When Ga3In3N4Sb2 (#8) is calculated with r2SCAN+rVV10, the volume per atom is 18 A^3/atom.
We ran HSE06@PBE on Si2N2O (Cmc21) and found that its theoretical minimum vertical band gap is 6.397 eV.
We ran DFT (PBEsol) on MoZrN2 (#187) and found that its formation energy from the elements is -1.1 eV per atom.
When L10 FeNi (P4/mmm) (+1% biaxial strain in the (001) plane) is calculated with DFT (LDA), the DOS within ~0.2 eV of EF is 0.670 states/eV per atom, the mean carrier speed at the Fermi energy is 4.345 10⁵ m/s, the spin polarization near EF is -23.95 %, the maximum local spin moment is 2.466 μB, the ΔE vs. the undeformed cell is 1.555 meV atom⁻¹ and the half-trace of the in-plane stress tensor (compression negative) is 3.019 GPa. Experimentally, unstrained Fe0.5Ni0.5 (alloy, Fm-3m) has an ordered moment of 2.54 μB (single crystal, for Fe, 300 K, disordered, neutron scattering).